Calculated properties

## α-Al2O3 (0001) (hydroxylated, bridging OH: 15.3 nm⁻²), F atom (bonded to Mo) of intact adsorbed MoF6, coverage 0.73 per nm²
r2SCAN on r2SCAN+rVV10 geometries results
remark: a bond of the surface opens
ground-state q_Bader(F): -0.54 e

## (0001) face of β-Si3N4 bearing 6.0 NH2 and 6.0 NH per 100 Å², reaction N-SiH2(NEt2)* + N → N-SiH(NEt2)* + NH (hydrogen abstraction by a radical; following N-H* + SiH2(NEt2)2 → N-SiH2(NEt2)* + HNEt2; the grafted Si is bonded to one NH of the surface), 1.50 nm² cell
transition-state theory on HSE06-D3(BJ)//r2SCAN+rVV10 results
remark: not checked against measurements; the products lie above the transition state
log10 of the pseudo-first-order rate constant (s⁻¹) for reaction of a free site with the gas at 1 Torr and 100 °C: 2.6
log10 of the pseudo-first-order rate constant (s⁻¹) for reaction of a free site with the gas at 1 Torr and 200 °C: 3.1
log10 of the pseudo-first-order rate constant (s⁻¹) for reaction of a free site with the gas at 1 Torr and 300 °C: 3.4
log10 of the pseudo-first-order rate constant (s⁻¹) for reaction of a free site with the gas at 1 Torr and 400 °C: 3.7

## monoclinic zirconium dioxide, Hg-for-Zr substitution, net spin 1 μB at charge +1 and 0 μB at charge 0, in a metastable form at charge +1
r²SCAN results
remark: such values missed their lab check
effective phonon energy ħΩ in charge state +1, along the +1/0 configuration coordinate: 26 meV
Franck–Condon shift d_FC in charge state 0, from the geometry of charge state +1: 0.85 eV
S_HR in charge state 0, from the geometry of charge state +1: 25
effective phonon energy ħΩ in charge state 0, along the +1/0 configuration coordinate: 26 meV
full width at half maximum of the emission band at 0 K for electron capture at charge +1: 0.48 eV

## Ce-doped m-ZrO2 (P21/c), 6.25 cat% Ce, clamped to the polar phase's (001) plane at -1% biaxial strain, in its own lowest orientation, one quasi-random Zr30Ce2O64 cell
HSE06 on r2SCAN+rVV10 geometries results
remark: not checked against measurements
highest occupied level relative to that of the polar Pca2_1 film, aligned at the anions: -0.11 eV
ΔE_C relative to the polar Pca21 film (aligned at the anions): 0.10 eV

## the reaction dmap* + N2H4* → Hdmap* + NH2NH* on Ni(111), Hdmap: 1-dimethylamino-2-propanol, dmap: 1-dimethylamino-2-propoxide
optB88-vdW//rev-vdW-DF2 results
remark: the same calculation in rev-vdW-DF2 missed its lab check; the saddle is only one stage's, and another may be higher; DFT didn't follow the whole path
E_TS − E_IS, with the reactants adsorbed separately as the initial state: 0.75 eV

## ZrCl4 adsorbed on α-cristobalite SiO2(101) with 4.9 F per nm², coverage 0.61 per nm², intact
ωB97M-V//r2SCAN+rVV10 results
remark: not checked against measurements
E_slab+ads − E_slab − E_ads,free: -0.49 eV

## otherwise hydrogen-covered 4H-SiC(000-1), reaction SiH3Cl(g) → SiH3* + Cl* (dissociative adsorption) at two neighbouring top atoms (bare C and bare C), 0.98 nm² cell
rev-vdW-DF2//r2SCAN+rVV10 results
remark: not checked against measurements; its electronic state is in doubt
adsorption energy prior to reaction, negative for binding: -0.32 eV

## dihafnium silicide (I4/mcm, tetragonal), V_Hf-V_Si divacancy
RPBE + transition-state theory with r2SCAN vibrations results
remark: the same calculation in r2SCAN missed its lab check on diffusion in compounds
log10 of the defect diffusion coefficient along the c axis in cm²/s at 300 °C: -9.9

## Rh (Fm-3m), Y on Rh's site at the intrinsic stacking fault on (111)
r²SCAN results
remark: not checked against measurements
E_seg at the site nearest the fault plane, negative for binding: -0.252 eV

## N solute at the (11-22)[1-100] STGB in hcp Ru, 1.06 solute atoms per nm²
RPBE results
remark: the same calculation in r2SCAN missed its lab check
strongest-binding-site segregation energy, relative to the most stable site in bulk Ru (negative if bound): -0.63 eV

## V_O–2H complex near the interface of a-HfO2 on a-InGaZn4O7, 1.8 Å into the amorphous HfO2 from interface 1
HSE results
remark: one site in one model
M_tot (spin) for charge state +2: 0.00 Bohr magnetons

## gaseous Nb(SH)5, name: pentakis(sulfanyl)niobium
B2GP-PLYP-D3(BJ)//ωB97X-D3(BJ) results
remark: not checked against measurements
vertical ionization energy: 8.96 eV
adiabatic ionization potential with rearrangement of the cation: 8.49 eV
EA_vert: 1.99 eV
AEA: 2.78 eV
vertical detachment energy of the anion: 3.17 eV